Calculated properties

In2Ga2P3Bi in Cm, (010) surface, 10.2 Å film | LDA | ionization potential: 4.88 eV
Cu3AgO2 in R-3m | MACE-MPA-0 (machine-learned potential) | bulk modulus: 72 GPa
PdInSn in P3m1, neutral tin-on-indium antisite (Sn_{In}), 27-atom cell, μ_i = μ_i(pure element) | r2SCAN (remark: doubtful: it includes the strain energy of another functional's geometry) | E_f: 0.09 eV
InAlPSb in R3m, neutral phosphorus vacancy (V_{P}), simulation box of 28 atoms | WC (remark: doubtful) | calculated maximum gap around the Fermi energy: 0.291 eV
Pd5Cu2(100) surface in C2/m, 10.9 Å thick layer | PBE | avg. NN distance r_NN: 2.628 Å | distance between the top and bottom atomic planes of the slab: 9.802 Å | shortest interatomic distance: 2.608 Å
TiSiO4 in Cmmm, (100) surface, 6.3 Å film | r2SCAN | specific surface energy: 0.61 J/m2
SnGe4SiN8 in C2/m, neutral silicon-on-germanium antisite (Si_{Ge}) (4-fold site), 28-atom cell, μ_i = μ_i(pure element) | AM05 (remark: doubtful: it includes the strain energy of another functional's geometry) | E_f: -1.61 eV
B2 TiRu(110) surface in Pm-3m, 13.1 Å thick layer | MACE-MPA-0 (machine-learned potential) | specific surface energy: 2.38 J/m2
yttrium orthoaluminate in R32, substitutional magnesium on the aluminum site (Mg_{Al}), 1 out of 8 | PBEsol | net spin magnetization integrated over the cell: 0.999 Bohr magnetons | highest spin magnetic moment among all atomic sites: 0.085 Bohr magnetons
ordered CoGe0.5Si0.5(001) surface in P2_1, 4.6 Å thick layer | PBEsol | E_vac − E_F: 4.67 eV
titanium monoselenide(10-10) surface in P6_3/mmc, 8.7 Å thick layer | LDA (remark: doubtful: it includes the strain energy of another functional's geometry) | specific surface energy: 1.21 J/m2
2H-tin disulfide, atomically thin sheet, 1-layer-thick film | r2SCAN+D3(BJ) | electron affinity: 5.12 eV [experiment: SnS2 (P-3m1): electron affinity 4.2 eV]
Mg3Pt2Al in Fd-3m, neutral aluminum vacancy (V_{Al}), 24-atom cell, μ_i = μ_i(pure element) | r2SCAN (remark: doubtful: it includes the strain energy of another functional's geometry) | E_f: 2.46 eV
TaNbCN in R3m, B substituting for C, 1 in 7 | LDA | unit-cell edge length a: 3.118 Å | cell parameter along the c axis: 15.31 Å | mean distance between the dopant and its 6 nearest neighbours: 2.179 Å | relative change in volume per atom: 0.492 %
ε-Ti2N in P42/mnm, (001) surface, 6.0 Å film | PBEsol | avg. NN distance r_NN: 1.966 Å | distance between the top and bottom atomic planes of the slab: 4.466 Å | shortest interatomic distance: 1.882 Å
ordered Sn0.5Ge0.5S in Pmc2_1, atomically thin sheet, 1-layer-thick film | r2SCAN+rVV10 (remark: doubtful) | electron affinity: 3.51 eV
HfTiGeSi3 in C2 | PET-OMat-S (machine-learned potential) | lowest optical-branch frequency at the BZ center (negative for an imaginary mode): 119.1 cm^-1
zinc-blende AlP in F-43m, (110) surface, 15.5 Å film | PBE | ionization potential: 5.72 eV
ScTi3N4 in Pm-3m, neutral nitrogen self-interstitial (N_{i}), 32-atom cell, μ_i = μ_i(pure element) | PET-MAD-S 1.6 (machine-learned potential) | E_f: 3.68 eV
HfWO4 in Pc | r2SCAN+D3(BJ) | mean density of states in a window of roughly ±0.4 eV centred on E_F: 0.325 states/eV per atom
Heusler Ni2MnSn(110) surface, 8.4 Å thick layer | PBE | net spin moment: 1.09 Bohr magnetons per atom
CdZnTe2 in Cm, (010) surface, 4.4 Å film | PBE | ionization potential: 5.38 eV
Mg4ZnO5 in I4/mmm | rigid-ion Morse (force field) | lowest optical-branch frequency at the BZ center (negative for an imaginary mode): 127.5 cm^-1
HfZr2TiSe8 in P2/m, atomically thin sheet, N = 2 layers | r2SCAN+rVV10 | ionization potential: 5.78 eV
luzonite Al0.25Ga0.75As in P-43m | PBEsol | mean atomic volume: 22.7 A^3/atom
InAl2P3 in P3m1, neutral aluminum-on-phosphorus antisite (Al_{P}) (next to 1 Al and 3 In), simulation box of 24 atoms | PBE+D3 | highest spin magnetic moment among all atomic sites: 0.000 Bohr magnetons
Ga4Al4P7As in P3m1 | PBEsol | unit-cell edge length a: 3.867 Å | cell parameter along the c axis: 25.45 Å
niobium phosphide in I4_1md | PET-OMAD-S (machine-learned potential) | formation energy per atom: -1.10 eV atom⁻¹
TiCd in P4/nmm, (100) surface, 10.0 Å film | r2SCAN (remark: doubtful: it includes the strain energy of another functional's geometry) | specific surface energy: 1.54 J/m2
YScAl2O6 in Imm2 | r2SCAN | average electron effective mass: 1.44 mₑ
RuCo5 in C2/m | r2SCAN | net spin moment: 1.64 Bohr magnetons per atom
Li2Ag4SnGe in R-3m, neutral germanium-on-lithium antisite (Ge_{Li}), 32-atom cell, μ_i = μ_i(pure element) | PET-OMAD-S (machine-learned potential) | E_f: 1.71 eV